Calculated properties

RPBE run on LiRhIn2 (Fm-3m) (remark: not checked against measurements) finished: ballistic conductance per area (across the (001) plane) = 0.784 ×10¹⁵ S/m², ballistic conductance per area (across the (110) plane) = 0.744 ×10¹⁵ S/m², ballistic conductance per area (across the (111) plane) = 0.776 ×10¹⁵ S/m², ballistic conductance per area (mean over all planes) = 0.767 ×10¹⁵ S/m²
LAK run on SrNi2P2 (I4/mmm), r2SCAN structure finished: ballistic conductance per area (across the (001) plane) = 0.370 ×10¹⁵ S/m², ballistic conductance per area (across the (100) plane) = 0.821 ×10¹⁵ S/m², ballistic conductance per area (across the (110) plane) = 0.803 ×10¹⁵ S/m², ballistic conductance per area (across the (101) plane) = 0.791 ×10¹⁵ S/m², ballistic conductance per area (across the (111) plane) = 0.788 ×10¹⁵ S/m²